According to r²SCAN+rVV10, the (010) surface of Ni2Si in Pmmn (9.4 Å film) has an E_vac − E_F of 5.07 eV. Measurements on Ni2Si (Pnma) find a work function of 4.94 eV.

According to WC, a cubic GeV(001) slab in P213, cubic (slab thickness = 9.6 Å) has an E_vac − E_F of 4.04 eV.

According to rev-vdW-DF2, a two-dimensional structure of monoclinic Sb2Sc2Se3Te3 in Cm, monoclinic (3-layer slab) (remark: doubtful) has an E_vac − E_F of 4.25 eV.

According to r2SCAN meta-GGA, a cubic PdSiSr(001) slab in P213, cubic (slab thickness = 6.5 Å) has an E_vac − E_F of 3.31 eV.

At the DFT-LDA level, a tetragonal MnN(110) slab in I4/m, tetragonal (slab thickness = 10.5 Å) shows an E_vac − E_F of 5.68 eV.

At the r²SCAN+SOC level, a tetragonal PtRh4(110) slab in I4/m, tetragonal (slab thickness = 8.5 Å) shows an E_vac − E_F of 4.67 eV.

According to r2SCAN meta-GGA, the (001) surface of Fe3N2 in Pnma (16.5 Å film) has an E_vac − E_F of 4.55 eV.

According to r²SCAN+rVV10, the (010) surface of MoInO4 in Cmmm (10.2 Å film) has an E_vac − E_F of 4.81 eV.

At the r²SCAN+SOC level, the (010) surface of PtSbSe in Pmn21 (15.5 Å film) shows an E_vac − E_F of 4.40 eV.

According to r2SCAN meta-GGA, a monoclinic IrTe6V2(100) slab in C2/m, monoclinic (slab thickness = 9.6 Å) has an E_vac − E_F of 5.16 eV.

At the HSE06 hybrid DFT level, a tetragonal InV2(110) slab in I4/mmm, tetragonal (slab thickness = 8.9 Å) shows an E_vac − E_F of 4.56 eV.

At the r²SCAN+D3(BJ) level, a hexagonal AlAsC2Nb4(11-20) slab in P-6m2, hexagonal (slab thickness = 8.0 Å) shows an E_vac − E_F of 3.77 eV.

At the DFT (PBEsol) level, a cubic BiIrTh(110) slab in F-43m, cubic (slab thickness = 7.2 Å) (remark: doubtful) shows an E_vac − E_F of 3.63 eV.

At the MS-B86bl level, an orthorhombic Ag2Te3(001) slab in Immm, orthorhombic (slab thickness = 9.9 Å) (remark: doubtful) shows an E_vac − E_F of 4.83 eV.

At the HISS+SOC level, an orthorhombic CuSn2(001) slab in Pnma, orthorhombic (slab thickness = 5.9 Å) shows an E_vac − E_F of 4.53 eV.

According to r2SCAN meta-GGA, a monoclinic InY8Zn2(010) slab in C2/m, monoclinic (slab thickness = 7.7 Å) has an E_vac − E_F of 3.21 eV.

At the r2SCAN meta-GGA level, an orthorhombic TiV5(100) slab in Cmmm, orthorhombic (slab thickness = 8.6 Å) shows an E_vac − E_F of 4.82 eV.

According to DFT-LDA, a two-dimensional structure of triclinic PSb in P-1, triclinic (4-layer slab) (remark: doubtful) has an E_vac − E_F of 4.67 eV.

According to r2SCAN meta-GGA, a cubic AlTi2W(110) slab in Fm-3m, cubic (slab thickness = 11.1 Å) has an E_vac − E_F of 4.53 eV.

According to PBEsol+SOC, the (001) surface of Mn2Ge in I4/mmm (12.3 Å film) has an E_vac − E_F of 4.33 eV.

At the HSE06 hybrid DFT level, a (100) film of LaPdGaAl2 (about 9 Å thick ({100} on the underlying tetragonal axes), with Tl for the outermost Al) shows an E_vac − E_F of 4.04 eV.

At the DFT (PBEsol) level, an orthorhombic PdSr2(001) slab in Pnma, orthorhombic (slab thickness = 14.5 Å) shows an E_vac − E_F of 2.52 eV.

According to HSE06 hybrid DFT, a tetragonal As3Ca4La2O2(101) slab in I4/mmm, tetragonal (slab thickness = 8.9 Å) has an E_vac − E_F of 2.40 eV.

According to r²SCAN+rVV10+SOC, a trigonal C4SiTi2W(11-20) slab in P3m1, trigonal (slab thickness = 8.1 Å) has an E_vac − E_F of 4.04 eV.

According to r2SCAN meta-GGA, an orthorhombic BiCoCuIn(110) slab in Pmc21, orthorhombic (slab thickness = 9.7 Å) has an E_vac − E_F of 4.17 eV.

At the AM05 level, an orthorhombic Fe4Mn(010) slab in Fmmm, orthorhombic (slab thickness = 5.9 Å) (remark: doubtful) shows an E_vac − E_F of 4.67 eV.

According to DFT (PBEsol), a hexagonal AgPdZr(11-20) slab in P63/mmc, hexagonal (slab thickness = 4.7 Å) has an E_vac − E_F of 4.38 eV.

According to HISS, a (11-20) film of RhCo3Pt (about 8 Å thick) (remark: doubtful) has an E_vac − E_F of 4.30 eV.

According to HSE06 hybrid DFT, the (100) surface of CaIrB in C2/m (10.4 Å film) has an E_vac − E_F of 4.05 eV.

According to mBEEF, a rhombohedral Ba8IrSr6(0001) slab in R-3, rhombohedral (slab thickness = 14.1 Å) has an E_vac − E_F of 2.49 eV.

At the BEEF-vdW level, an orthorhombic RuSiTa(010) slab in Pnma, orthorhombic (slab thickness = 7.7 Å) shows an E_vac − E_F of 4.89 eV.

According to DFT (PBEsol), a monoclinic AgNi3SbSn2(010) slab in Cm, monoclinic (slab thickness = 10.3 Å) has an E_vac − E_F of 4.60 eV.